Simulation summary

| Crystal | Space group | Case | Method | Atomic volume [Å3/atom] |
|---|---|---|---|---|
| Pt5In | P-62m | (0001) in-plane biaxial strain of +1.6% | r²SCAN+SOC | 16.2 |